Pca2₁ ZrO$_{2}$ with 3.12% Ca on cation sites, compensated by vacancies on 1.56% of O sites, ε$_{biax}$ = -3%, (001) film, one Zr$_{31}$CaO$_{63}$ SQS, monodomain, axes: 1 long, 3 along P (P = 0 in fluorite) by r²SCAN (remark: not checked against measurements) -> elastic constant C$_{44}$ 87 GPa, elastic constant C$_{55}$ 92 GPa, elastic constant C$_{66}$ 135 GPa
Si$_{0.5}$Ge$_{0.5}$(100)-(2×1) with one Cl per dimer atom, etch step (*Ge)(*Si)SiCl2 → the surface without it + SiCl2(g) (SiCl2 leaving; once the site has reacted with 1 HCl), 1.22 nm² surface cell by transition-state theory on r²SCAN+rVV10 (remark: this method missed its lab check on barriers; a lower path may exist; includes the strain of a crowded layer; one random arrangement of the alloy; the products lie above the transition state; the saddle may be that of another motion) -> lg(k/s⁻¹) for passage over the barrier at 25 °C -22.6, lg(k/s⁻¹) for passage over the barrier at 250 °C -7.0, lg(k/s⁻¹) for passage over the barrier at 600 °C 1.3
dissociative electron attachment to gas-phase InFI$_{2}$ yielding InFI⁻ + I by CCSD(T)//ωB97X-D3(BJ) (remark: not checked against measurements) -> 0 K thermochemical limit for the reaction -0.73 eV
Ge-doped GaN (P63mc, 2.78% of N sites substituted, 1.2×10²¹ cm⁻³), periodically doped with neutral impurities, r2SCAN cell parameters from before doping, excluding SOC by LAK on r²SCAN geometries (remark: not checked against measurements; the valence band edge is ill-defined) -> calculated mean energy of the second-lowest minority-spin impurity band in the gap (above the valence band edge) 1.09 eV, calculated bottom of the second-lowest minority-spin impurity band in the gap (above the valence band edge) 0.84 eV, calculated top of the second-lowest minority-spin impurity band in the gap (above the valence band edge) 1.61 eV, filling of the second-lowest minority-spin impurity band in the gap 87 %, share on Ge of the second-lowest minority-spin impurity band in the gap 31 %, proportion of the second-lowest in-gap impurity band localised on the neighbours of Ge (minority spin) 28 %
the aqueous cleavage of the Si-Cl bond of Si(OH)3-Cl by HF2⁻, 3 further explicit waters, etchant at 1 mol/L, associative path by DLPNO-CCSD(T)/CBS//B3LYP-D4 plus ωB97M-V/SMD solvation (remark: this method missed its lab check) -> Gibbs free energy of association of the separated reactants into the reactant complex at 25 °C 7.0 kJ mol⁻¹, G$_{rel}$ of the Si–F bond-forming, H-transfer transition state TS1 (25 °C, zero at separated reactants) 30.2 kJ mol⁻¹, free energy ΔG of the reaction intermediate referenced to infinitely separated reactants (adduct, 25 °C) -3.4 kJ mol⁻¹, ΔG of TS2 vs. separated reactants (Si–Cl cleavage, 25 °C) 1.2 kJ mol⁻¹, relative free energy of the product complex (PC) at 25 °C, with the sum of the isolated reactants set to zero -63.5 kJ mol⁻¹
pristine Mo(110), C atom (bonded to H, N and 2 C; one of 2 alike) of intact adsorbed SiH3(NiPr2), adsorbate coverage of 0.89 per nm² by RPBE ΔSCF on r²SCAN+rVV10 geometries (remark: not checked against measurements; at best metastable, as a reacted form is lower) -> core-level C 1s binding-energy shift (relative to C bonded to H, N and 2 C in gaseous SiH3(NiPr2), after adding the adsorbate-free surface's work function) -1.12 eV
gas-phase ion-pair formation e⁻ + IrCp(cod) → Ir(cod)⁺ + Cp⁻ + e⁻, cod: 1,5-cyclooctadiene by r²SCAN-D4//ωB97X-D3(BJ) (remark: not checked against measurements) -> 0 K thermochemical limit for the reaction 8.89 eV
Al$_{3}$Pt$_{2}$ [P-3m1], orientation-averaged, single crystal, diffuse surface scattering (p = 0) by r²SCAN + SOC + a Boltzmann size-effect model (remark: not checked against measurements; its bulk resistivity comes from a calculation that missed its lab check) -> ρ(295 K) of a square wire, w = h = 5 nm 48.4 uOhm cm, ρ(295 K) of a square wire, w = h = 10 nm 28.1 uOhm cm, ρ(295 K) of a square wire, w = h = 20 nm 17.7 uOhm cm, ρ(295 K) of a square wire, w = h = 50 nm 11.3 uOhm cm
NaCl-type SnAs, J ∥ [1-10] on (110), single crystal, Fuchs-Sondheimer-type diffuse surfaces with p = 0 by r²SCAN + a Boltzmann size-effect model (remark: not checked against measurements; its bulk resistivity comes from a calculation that missed its lab check; the phonons aren't converged) -> ρ(295 K) of a square wire, w = h = 5 nm 30.4 uOhm cm, ρ(295 K) of a square wire, w = h = 10 nm 19.6 uOhm cm, ρ(295 K) of a square wire, w = h = 20 nm 14.2 uOhm cm
NH$_{2}$/H-terminated GaN(10-10) (one NH$_{2}$ on each top-layer Ga, one H on each top-layer N), surface N atom (bonded to 2 H and Ga, and to Mo of the adsorbate; 0.2 Å above the adsorbate-free surface's top heavy atom) beside the adsorbed product of the step N-H* + MoO2Cl2 → N-MoO2Cl* + HCl, adsorbate coverage of 1.01 per nm² by r²SCAN ΔSCF on r²SCAN+rVV10 geometries (remark: its lab check passed, but had no case like this; the product may have lower forms) -> binding energy E$_{b}$ of the nitrogen 1s level with respect to the vacuum level of the surface without adsorbates (calibrated to one measured line) 402.81 eV, ΔBE(N 1s) vs. the substrate peak 1.74 eV, N 1s CLS in the initial-state approximation, relative to the substrate peak 0.54 eV, final-state (screening) contribution to the N 1s binding energy shift from the substrate line 1.20 eV
SiO$_{2}$ [P3$_{1}$21], alpha-quartz form, pure shear stress on (0001) along [-12-10], cell otherwise relaxed by r²SCAN (remark: not checked against measurements; the indices depend on the axes' setting, which may be turned 180° about c from the usual one; approximate; only a few wavevectors were tested) -> Cauchy stress at the first lattice instability (elastic type) 6.72 GPa, critical engineering shear strain γ$_{c}$ for the first lattice instability 13.0 %
the reaction SiFI2* → SiI2* + F* on Ni-terminated δ-Ni2Si(100) (axes b < a < c) by harmonic transition-state theory on optB88-vdW//rev-vdW-DF2 (remark: the same calculation in rev-vdW-DF2 missed its lab check on barriers; a bond is so stretched that an adsorbate may be little more than its pieces) -> log10 of the reverse reaction rate per site in s⁻¹ at unit coverages and 300 °C 3.8
otherwise clean Si(001)-2×1 with one Ga atom in the nearest top site of the same kind that isn't bonded to the site, reaction H* + H* → H2(g) (recombinative desorption) at neighbouring atoms of two dimers in one row (Si-H and Si-H), 2.36 nm² surface cell by r²SCAN+rVV10 (remark: not checked against measurements; a bare dimer is flat rather than buckled in some state; includes a rearrangement after desorption) -> desorption energy of the gaseous product -0.18 eV
Sn_5 cluster adsorbed on Ti(0001), unreacted with the surface by r²SCAN+rVV10 (remark: this method missed its lab check; the slab's magnetism may be an artefact) -> energy of the heaped or upright form less the flat-lying form 0.52 eV
S substituting for Co at the Σ3 (112)[1-10] symmetric tilt grain boundary in fluorite CoSi2, one solute atom per 1.04 nm² by RPBE (remark: not checked against measurements; the fracture surfaces are metastable) -> solute-induced change in the work of separation per solute atom in the Rice-Wang model, lowest-energy site on either fracture surface (negative = embrittling) -2.91 eV
TaC [Fm-3m], Au$_{C}$ by RPBE on r²SCAN geometries (remark: not checked against measurements) -> heat of solution of gold (references: bulk Au, diamond-phase carbon) 5.39 eV
gas-phase reaction Ir(MeCp)(chd) + HF → IrF(chd) + MeCpH, chd: 1,3-cyclohexadiene by CCSD(T)//PBE0-D3(BJ) (remark: not checked against measurements) -> enthalpy of reaction at 298 K 186.0 kJ mol⁻¹
Si on P's site in free-standing monolayer phosphorene by r²SCAN+rVV10 (remark: such values missed their lab check) -> acceptor ionization energy (0/−1) 0.77 eV, (0/−1) charge transition level below the CBM 0.26 eV, vacuum-aligned ε(0/-1) -4.42 eV
surface step Ti(CH$_{3}$NCH$_{2}$)(ads) → Ti(ads) + CH$_{3}$NCH$_{2}$(ads) on Ti$_{5}$Si$_{3}$(0001) with mixed Si/Ti termination by harmonic transition-state theory on RPBE//rev-vdW-DF2 (remark: its magnetic state may differ from rev-vdW-DF2's; the program warned about an electronic state) -> log10 of the reverse reaction rate per site in s⁻¹ at unit coverages and 300 °C 10.8
wurtzite AlN with Mg on 4.17% of the cation sites and V on 2.08% of the cation sites, stress-free, one quasi-random Al45Mg2VN48 cell by GGA-PBEsol -> ε$_{⊥}$(0) relative to c at fixed strain 8.72, ε$_{33}$^S (static) 10.54
HfO$_{2}$(001) (monoclinic, clean surface), ordered monolayer of the phosphonic acid C6H7O3P (R-PO(OH)2 → RPO3H* + H*, R = phenyl, H* on a surface anion), surface density 3.79 molecules per nm², 2 in each cell by rev-vdW-DF2 (remark: this kind of calculation missed its lab check; such changes were mostly too negative; includes a rearrangement of the surface) -> work function change upon coating (vacuum level shift, no band bending) -1.77 eV
amorphous InGaZnO$_{4}$, O atom (bonded to 2 In and 1 Ga; 3.28 Å from the defect) at interstitial H (charge -1; as a hydroxyl; nearest metals Zn at 2.3 Å, Ga at 2.3 Å, In at 2.6 Å, Ga at 2.7 Å and Ga at 3.2 Å) by LAK on r²SCAN geometries (remark: such values missed their lab check; a learned potential made the glass; it may ionize in a larger cell; metals trap two of the electrons, and in HSE06 such forms are almost never as stable as charge +1; includes a lasting rearrangement of the glass) -> oxygen-17 quadrupolar coupling C_Q 5.58 MHz
an isolated pair of neutral S and Rb atoms, lowest electronic state found, classical scattering by the repulsive part of the potential, by centre-of-mass energy by scalar-relativistic r²SCAN (remark: not checked against measurements) -> momentum-transfer cross section at 100 eV 4.06 Å², momentum-transfer cross section at 300 eV 2.38 Å², momentum-transfer cross section at 1000 eV 1.13 Å², momentum-transfer cross section at 3000 eV 0.533 Å²
β-Si$_{3}$N$_{4}$(0001) with 6.0 NH$_{2}$/nm² and 6.0 NH/nm², band of the bend of NH bonded to two Si (the 2nd highest in wavenumber of 4 such; one mode per cell) at the reacting site after the step N-HfCl3* + NH3 → N-HfCl2(NH2)* + HCl (earlier: HfCl4 binds at N-H and loses Cl as HCl), cell area 1.5 nm² by GGA-PBEsol (remark: such values missed their lab check in r2SCAN+rVV10; the product may have lower forms) -> vibrational frequency in the harmonic approximation 1106 cm^-1